Calculated properties

trigonal Mo$_2$SSe$_3$ (P3m1, #156), neutral Mo-site vacancy (next to 3 S and 3 Se), 24-atom cell by DFT (LDA) (remark: doubtful) → total magnetic moment per cell 0.371 μ_B, largest atomic spin magnetic moment 0.050 μ_B
monoclinic Mg$_3$Zn$_2$O$_5$ (C2/m, #12), neutral Zn-site vacancy, 30-atom cell by DFT-r2SCAN → total magnetic moment per cell 2 μ_B, largest atomic spin magnetic moment 0.238 μ_B
tetragonal Bi$_2$O$_2$Se (I4/mmm, #139), P-on-O substitution, 1 in 10 by DFT-PBEsol (remark: doubtful) → total magnetic moment per cell 0.361 μ_B, largest atomic spin magnetic moment 0.068 μ_B
trigonal GaAs (P3m1, #156), neutral Ga-site vacancy, 36-atom cell by DFT-PBEsol (remark: doubtful) → total magnetic moment per cell 0.209 μ_B, largest atomic spin magnetic moment 0.026 μ_B
NASICON-type CaTi$_4$P$_6$O$_{24}$, neutral Ti-site vacancy (site 1 of 2), 35-atom cell by DFT-PBEsol → total magnetic moment per cell 4 μ_B, largest atomic spin magnetic moment 0.474 μ_B
Mo4SSe4Te3 (P3m1), neutral S vacancy, 48-atom cell by PBE+D3(BJ) (remark: doubtful) → total magnetic moment per cell 0.250 μ_B, largest atomic spin magnetic moment 0.059 μ_B
trigonal ScIn$_3$Al$_2$N$_6$ (P3m1, #156), neutral N-site vacancy (next to 1 In and 3 Sc), 36-atom cell by DFT-PBE → total magnetic moment per cell 1 μ_B, largest atomic spin magnetic moment 0.118 μ_B
monoclinic Ga$_3$AlO$_6$ (Cm, #8), neutral Ga-site vacancy (site 2 of 3), 40-atom cell by optB86b-vdW → total magnetic moment per cell 3 μ_B, largest atomic spin magnetic moment 0.616 μ_B
cubic K$_2$MgZnF$_6$ (Fm$\bar{3}$m, #225), neutral Cu interstitial, 30-atom cell by revPBE+D3 (remark: doubtful) → total magnetic moment per cell 1 μ_B, largest atomic spin magnetic moment 0.369 μ_B
monoclinic Al$_4$P$_2$AsSb (Pm, #6), Se-on-As substitution, 1 in 4 by PBE+rVV10L (remark: doubtful) → total magnetic moment per cell 0.165 μ_B, largest atomic spin magnetic moment 0.015 μ_B
trigonal In4TeSeS2 (#156), As_Te, 1 in 4 by PBE+D3(BJ) (remark: doubtful) → total magnetic moment per cell 0.495 μ_B, largest atomic spin magnetic moment 0.092 μ_B
spinel CdCr$_2$S$_4$ (Fd$\bar{3}$m, #227), Pt-on-Cr substitution, 25% Pt by DFT-PBEsol (remark: doubtful: the moment doesn't fit the electron count, so bands are partly filled on this k-mesh) → total magnetic moment per cell 8.193 μ_B, largest atomic spin magnetic moment 2.583 μ_B